With r2SCAN, we obtain for an In atom (neighbours O at 2.07, 2.08, 2.16 and 2.17 Å; nearest metal Zn at 3.09 Å; 1.92 Å from the defect) at an O vacancy (charge +1; the missing O was bonded to 2 In and 1 Ga; nearest metals Ga at 1.9 Å, In at 1.9 Å, In at 2.5 Å, Zn at 3.2 Å and In at 3.5 Å) in amorphous InGaZnO4 of low density (5.53 g/cm³) (remark: a learned potential made the glass; this form is never the stable one in HSE06) a local s spin magnetization inside the PAW sphere of 0.032 electrons, a p contribution to the atom's net spin in its projector augmented-wave (PAW) sphere of 0.045 electrons and a net spin of d character in the atom's projector augmented-wave sphere of 0.013 electrons. With HSE06 on r2SCAN geometries, we obtain for an O atom (neighbours Ga at 2.01 Å (which has 5 O), In at 2.09 Å (3 O), In at 2.23 Å (6 O), In at 2.49 Å (6 O); 3.33 Å from the defect) at an O vacancy holding one H (charge 0; as H on metal; the missing O was bonded to 2 In and 1 Ga; nearest metals Ga at 1.6 Å, In at 1.8 Å, In at 3.2 Å, Ga at 3.2 Å and Zn at 3.5 Å) in In-Ga-Zn oxide (amorphous, 2:1:2 metal atomic ratio) (remark: a learned potential made the glass; this form is never the stable one in HSE06) a local s spin magnetization inside the PAW sphere of 0.004 electrons and a p contribution to the atom's net spin in its projector augmented-wave (PAW) sphere of 0.047 electrons. With LAK on r2SCAN geometries, we obtain for an In atom (neighbours O at 2.11, 2.13, 2.18, 2.22, 2.25 and 2.33 Å; nearest metal Zn at 2.98 Å; 5.38 Å from the defect) at an O vacancy (charge +1; the missing O was bonded to 1 In and 2 Zn; nearest metals Zn at 1.7 Å, Zn at 1.9 Å, In at 2.4 Å, In at 3.4 Å and Zn at 3.6 Å) in amorphous In-Zn oxide (In:Zn = 1:1) (remark: a learned potential made the glass; it may ionize in a larger cell; this form is never the stable one in HSE06) a local s spin magnetization inside the PAW sphere of 0.003 electrons, a p contribution to the atom's net spin in its projector augmented-wave (PAW) sphere of 0.002 electrons and a net spin of d character in the atom's projector augmented-wave sphere of 0.001 electrons. Calculations on an O atom (neighbours Zn at 1.94 Å (which has 3 O), Zn at 1.98 Å (4 O), Zn at 2.01 Å (4 O), Zn at 2.04 Å (4 O); 2.43 Å from the defect) at an O vacancy holding two H (charge +1; as two H on metals; the missing O was bonded to 2 Ga and 1 Zn; nearest metals Ga at 1.7 Å, Zn at 1.8 Å, Ga at 2.9 Å, Zn at 3.5 Å and Zn at 3.5 Å) in Ga-Zn-O in the amorphous phase (Ga:Zn at. ratio 1:5) with HSE06 on r2SCAN geometries (remark: a learned potential made the glass; this form is never the stable one in HSE06) yield a local s spin magnetization inside the PAW sphere of 0.006 electrons and a p contribution to the atom's net spin in its projector augmented-wave (PAW) sphere of 0.107 electrons. With HSE06 on r2SCAN geometries, we obtain for an In atom (neighbours O at 2.08, 2.09 and 2.10 Å; nearest metal Zn at 3.19 Å; 1.75 Å from the defect) with the most spin in its sphere at an O vacancy (charge +1; the missing O was bonded to 4 In; nearest metals In at 1.7 Å, In at 2.4 Å, In at 2.5 Å, In at 2.8 Å and Zn at 3.6 Å) in In-Zn-O in the amorphous phase (In:Zn at. ratio 2:1) (remark: a learned potential made the glass; it may ionize in a larger cell; this form is never the stable one in HSE06) a local s spin magnetization inside the PAW sphere of 0.138 electrons, a p contribution to the atom's net spin in its projector augmented-wave (PAW) sphere of 0.079 electrons and a net spin of d character in the atom's projector augmented-wave sphere of 0.004 electrons. With LAK on r2SCAN geometries, we obtain for an In atom (neighbours O at 2.12, 2.14, 2.16, 2.16 and 2.43 Å; nearest metal Ga at 3.06 Å; 2.77 Å from the defect) at an O vacancy holding one H (charge 0; as H on metal; the missing O was bonded to 1 In, 1 Ga and 1 Zn; nearest metals Ga at 1.9 Å, In at 2.0 Å, Zn at 2.3 Å, In at 2.8 Å and Ga at 3.0 Å) in amorphous In-Ga-Zn oxide (In:Ga:Zn = 3:2:1) (remark: a learned potential made the glass; it may ionize in a larger cell; this form is never the stable one in HSE06) a local s spin magnetization inside the PAW sphere of 0.027 electrons, a p contribution to the atom's net spin in its projector augmented-wave (PAW) sphere of 0.019 electrons and a net spin of d character in the atom's projector augmented-wave sphere of 0.008 electrons. With HSE06 on r2SCAN geometries, we obtain for an H atom (neighbours Zn at 1.68 Å (which has 4 O), In at 1.82 Å (5 O); nearest O at 2.45 and 2.65 Å) at an O vacancy holding one H (charge 0; as H on metal; the missing O was bonded to 1 In, 1 Ga and 1 Zn; nearest metals In at 2.0 Å, Zn at 2.1 Å, Ga at 2.5 Å, Ga at 3.2 Å and Zn at 3.5 Å) in In-Ga-Zn oxide (amorphous, 1:2:1 metal atomic ratio) (remark: a learned potential made the glass; this form is never the stable one in HSE06) a local s spin magnetization inside the PAW sphere of 0.002 electrons. With r2SCAN, we obtain for an In atom (neighbours O at 2.12, 2.14, 2.18, 2.23, 2.31 and 2.32 Å; nearest metal Zn at 3.00 Å; 4.84 Å from the defect) at an O vacancy (charge +1; the missing O was bonded to 2 In and 2 Zn; nearest metals In at 2.0 Å, Zn at 2.3 Å, Zn at 2.5 Å, In at 2.7 Å and Zn at 3.2 Å) in In-Zn-O in the amorphous phase (In:Zn at. ratio 1:2) (remark: a learned potential made the glass; it may ionize in a larger cell; this form is never the stable one in HSE06) a local s spin magnetization inside the PAW sphere of 0.002 electrons, a p contribution to the atom's net spin in its projector augmented-wave (PAW) sphere of 0.000 electrons and a net spin of d character in the atom's projector augmented-wave sphere of 0.001 electrons. Calculations on a Ga atom (neighbours O at 1.81, 1.84, 1.85 and 1.89 Å; nearest metal Ga at 3.08 Å; 4.64 Å from the defect) at an O vacancy (charge +1; the missing O was bonded to 3 Ga; nearest metals Ga at 2.0 Å, Ga at 2.0 Å, Ga at 2.4 Å, In at 3.4 Å and Ga at 3.7 Å) in In-Ga-O in the amorphous phase (In:Ga at. ratio 1:1) with HSE06 on r2SCAN geometries (remark: a learned potential made the glass; it may ionize in a larger cell; this form is never the stable one in HSE06) yield a local s spin magnetization inside the PAW sphere of 0.006 electrons, a p contribution to the atom's net spin in its projector augmented-wave (PAW) sphere of 0.005 electrons and a net spin of d character in the atom's projector augmented-wave sphere of 0.001 electrons. With HSE06 on r2SCAN geometries, we obtain for a Zn atom (neighbours O at 1.91 and 1.92 Å; nearest metal Ga at 2.66 Å; 2.25 Å from the defect) with the most spin in its sphere at an O vacancy holding one H (charge 0; as H on metal; the missing O was bonded to 2 Ga and 2 Zn; nearest metals Zn at 1.9 Å, Ga at 2.1 Å, Ga at 2.1 Å, Zn at 2.3 Å and Zn at 3.2 Å) in amorphous Ga-Zn oxide (Ga:Zn = 1:1) (remark: a learned potential made the glass; this form is never the stable one in HSE06) a local s spin magnetization inside the PAW sphere of 0.099 electrons, a p contribution to the atom's net spin in its projector augmented-wave (PAW) sphere of 0.074 electrons and a net spin of d character in the atom's projector augmented-wave sphere of 0.007 electrons. With LAK on r2SCAN geometries, we obtain for an O atom (neighbours Ga at 1.89 Å (which has 4 O), Ga at 1.90 Å (4 O), Zn at 2.26 Å (5 O), In at 2.37 Å (4 O); 2.73 Å from the defect) at an O vacancy (charge +1; the missing O was bonded to 1 In and 2 Ga; nearest metals In at 2.1 Å, Ga at 2.1 Å, Ga at 2.8 Å, Ga at 3.2 Å and Ga at 3.3 Å) in In-Ga-Zn oxide (amorphous, 1:3:2 metal atomic ratio) (remark: a learned potential made the glass; it may ionize in a larger cell; this form is never the stable one in HSE06) a local s spin magnetization inside the PAW sphere of 0.016 electrons and a p contribution to the atom's net spin in its projector augmented-wave (PAW) sphere of 0.059 electrons. Calculations on a Zn atom (neighbours O at 1.94, 1.95 and 1.99 Å; nearest metal Zn at 2.85 Å; 1.87 Å from the defect) at an O vacancy (charge +1; the missing O was bonded to 1 In, 1 Ga and 2 Zn; nearest metals Zn at 1.9 Å, Zn at 1.9 Å, In at 2.2 Å, Ga at 2.9 Å and Ga at 3.6 Å) in In-Ga-Zn oxide (amorphous, 1:1:2 metal atomic ratio) with LAK on r2SCAN geometries (remark: a learned potential made the glass; it may ionize in a larger cell; this form is never the stable one in HSE06) yield a local s spin magnetization inside the PAW sphere of 0.039 electrons, a p contribution to the atom's net spin in its projector augmented-wave (PAW) sphere of 0.041 electrons and a net spin of d character in the atom's projector augmented-wave sphere of 0.007 electrons.